First-principles data

PBEsol predicts that Fe3N2 in I4/mmm (under uniaxial strain of +0.75% in the [100] direction) (remark: not the ground state) has a theoretical bandgap of 0.00 eV. HSE06 gives LaRu2GeSi in I4mm a theoretical bandgap of 0.00 eV. mTASK predicts that KMg4Sb3 in R-3m (+1% biaxial strain in the (0001) plane) has a theoretical bandgap of 1.80 eV. M06-SX predicts that Al2CaC2 in P-3m1 (under 2 GPa pressure) has a theoretical bandgap of 1.74 eV.